Simulation summary

Formula & Space group & Case & Theory & Remark & Result \\
\hline
orthorhombic In₂Sc₃N₅ & Immm & - & r²SCAN & without LO-TO splitting & highest Γ-point phonon frequency 614 cm⁻¹ \\
monoclinic HgNaSe & C2/m & +1% uniaxial strain along [001] & B3PW91 & - & calculated direct band gap 2.328 eV \\
C4H5BrN2O & P-1 & at 2 GPa & rVV10 & - & mh* (harmonic average over directions) 2.451 m_0 \\
tetragonal SnZr₂ & I4/mcm & - & PET-OMat-S (machine-learned potential) & without LO-TO splitting & highest Γ-point phonon frequency 245 cm⁻¹ \\
HfTiVN4 & Cmc21 & - & GGA-PBEsol & - & lowest Γ-point phonon frequency excluding acoustic modes (imaginary reported as negative) 83.54 cm⁻¹ \\
tetragonal RuPrBa₂O₆ & P4/mmm & +4.5% uniaxial strain along [100] & MACE-MPA-0 (machine-learned potential) & - & energy relative to the unstrained structure 14.55 meV/atom; axial stress under uniaxial loading (tensile positive) 6.455 GPa \\
cubic Pt₇Cr & Fm3̄m & - & OFR2 & - & density of states N(E) averaged over approximately EF ± 0.2 eV 1.452 states/eV per atom; largest single-site spin moment (m_max) 3.185 Bohr magnetons \\
orthorhombic In₃B₂As₅ & Imm2 & +1.5% biaxial strain in the (100) plane & r²SCAN & - & longest As–neighbour distance in the first coordination sphere 2.247 Å; (100) out-of-plane strain -0.843 % \\
tetragonal SnMgCs₂Se₄ & I4̄2m & - & GGA-PBEsol & - & elastic stiffness c13 7.51 GPa; elastic stiffness c33 69.78 GPa; elastic stiffness c44 8.89 GPa; Poisson's ratio (Voigt–Reuss–Hill average) 0.276; longitudinal wave velocity of the polycrystalline aggregate 2.738 km/s; transverse wave speed cT in a polycrystalline solid 1.524 km/s \\
Al3P2As & Immm & - & SevenNet-l3i5 (machine-learned potential) & - & lowest Γ-point phonon frequency excluding acoustic modes (imaginary reported as negative) 58.30 cm⁻¹ \\
ScTi4Ga5 & P4/mmm & - & PET-OMat-S (machine-learned potential) & - & formation energy from the elements -0.48 eV per atom \\
triclinic PbAs₂O₂F₈ & P1̄ & - & DSH & - & calculated band gap 7.40 eV \\